DFT results

Fe-Ni-W compound FeNi5W2 (space group I4/mmm, tetragonal) by MACE-MPA-0 (machine-learned potential) => incompressibility 232 GPa
AgOF (space group C2/m), (010) surface, 4.8 Å film by r²SCAN => ⟨dNN⟩ 1.882 angstrom, extent of the slab's atomic coordinates along the surface normal 2.645 angstrom, shortest nearest-neighbor distance 1.265 angstrom